Relaxed structures from a DFT study of the reaction Ta(CH3)3Cl2* → Ta(CH3)2Cl2* + CH3* on Si-terminated TaSi2(10-12) precovered with 3.9 N(CH3)2 per nm²

They can include metastable forms and reference structures, such as a clean host or a free molecule. Learned potentials proposed many of the starting structures, and made any amorphous part.

A slab (C12H36N6Si60Ta27), relaxed in rev-vdW-DF2 with the first 45 atoms held:
141
Lattice="14.3049 0 0 -4.6427 10.6756 0 0 0 25" pbc="T T F"
Si 10.787 1.638 6
Si 6.519 2.264 6.038
Si -0.298 5.197 6
Si 9.74 5.822 6.038
Si 2.923 8.755 6
Si -1.344 9.381 6.038
Si 13.721 0.529 6.488
Si 2.636 4.087 6.488
Si 5.857 7.646 6.488
Ta 8.317 0.564 6.88
Si 4.068 1.101 6.86
Ta 11.538 4.123 6.88
Si 7.289 4.66 6.86
Ta 0.454 7.681 6.88
Si 10.509 8.218 6.86
Ta 0.257 3.004 7.31
Ta 3.478 6.563 7.31
Ta 6.698 10.121 7.31
Ta 1.67 0.107 7.74
Ta 4.891 3.665 7.74
Ta 8.112 7.224 7.74
Si 9.069 3.049 7.759
Si -2.015 6.607 7.759
Si 1.205 10.166 7.759
Si 12.182 1.921 8.132
Si 1.098 5.48 8.132
Si 4.319 9.038 8.132
Si 6.761 2.045 8.581
Si 2.493 2.671 8.62
Si 9.981 5.604 8.581
Si 5.714 6.229 8.62
Si -1.103 9.162 8.581
Si 8.935 9.788 8.62
Si 9.695 0.936 9.069
Si -1.389 4.494 9.069
Si 1.831 8.053 9.069
Si 0.042 1.508 9.442
Si 3.263 5.067 9.442
Si 6.483 8.625 9.442
Ta 4.291 0.971 9.461
Ta 7.512 4.53 9.461
Ta 10.733 8.088 9.461
Ta 10.536 3.411 9.891
Ta -0.548 6.97 9.891
Ta 2.672 10.528 9.891
Ta 11.945 0.523 10.283
Si 5.049 3.445 10.305
Ta 0.868 4.078 10.288
Si 8.253 6.99 10.293
Ta 4.091 7.642 10.291
Si -2.823 10.587 10.313
Si 8.175 2.32 10.701
Si 11.411 5.871 10.688
Si 0.315 9.423 10.715
Si 2.691 2.474 11.22
Si 12.774 3.067 11.164
Si 1.688 6.641 11.186
Si 4.923 10.208 11.166
Si 5.9 6.017 11.269
Si 9.098 9.599 11.304
Si 5.67 1.362 11.737
Si 8.862 4.896 11.728
Si -2.172 8.466 11.745
Ta 0.291 1.434 11.99
Ta 3.499 4.966 12.016
Ta 6.728 8.51 12.001
Si 10.358 1.893 12.191
Si -0.717 5.478 12.197
Si 2.496 9.047 12.193
Ta 9.736 7.325 12.324
Ta 3.306 0.255 12.371
Ta 6.534 3.785 12.371
Ta 11.145 4.409 12.779
Si 12.234 0.419 12.913
Ta 7.949 0.872 12.861
Si 1.113 3.995 12.893
Si 4.339 7.552 12.886
Ta 0.099 7.948 12.893
Si 4.068 2.678 13.188
Si 7.371 6.217 13.212
Si -3.743 9.868 13.26
Si -2.33 6.784 13.537
Si 8.898 3.285 13.649
Si 0.904 10.359 13.581
Si -1.107 3.1 13.835
Si 5.247 9.934 13.768
Si 2.16 6.523 13.875
N 6.682 0.446 14.825
N -1.19 7.453 14.834
H 9.47 7.649 14.879
N -4.161 9.656 14.941
H 5.881 2.415 14.988
H 4.413 5.078 14.961
H -0.539 5.445 15.147
H -1.695 9.498 15.149
H 2.807 9.179 15.242
H 1.387 3.034 15.427
H 5.526 7.522 15.438
H 8.239 8.827 15.396
H 1.328 0.814 15.467
N 2.729 6.223 15.521
C 9.317 8.585 15.452
N 5.649 9.62 15.455
C 6.258 1.609 15.63
N -0.722 3.042 15.554
C -0.919 6.296 15.722
C -1.462 8.6 15.722
H 10.469 1.018 15.761
C 3.783 5.275 15.841
C 2.517 10.094 15.774
C 0.641 0.065 15.882
H 11.534 3.137 16.036
H 13.985 0.567 16.102
C 5.665 8.352 16.145
H 7.129 1.997 16.186
C 0.585 3.187 16.166
H 3.381 4.301 16.187
H -1.849 5.993 16.235
C 10.614 0.071 16.305
H 5.465 1.319 16.345
H -0.553 8.793 16.319
H 3.386 10.478 16.325
H 1.46 7.621 16.436
H -2.293 8.375 16.415
C 12.513 3.086 16.537
H -0.187 6.578 16.484
H 9.578 8.361 16.505
H 1.716 9.855 16.499
H 11.669 0.026 16.646
H 0.711 4.2 16.598
H 4.428 5.677 16.645
C 2.191 6.852 16.709
H 6.622 8.19 16.679
H -3.579 10.366 16.836
H 4.859 8.302 16.906
H 0.729 2.462 16.989
H 9.977 0.097 17.214
H 12.534 2.194 17.193
H -1.696 3.974 17.192
H 2.998 7.341 17.287
H 1.707 6.121 17.389
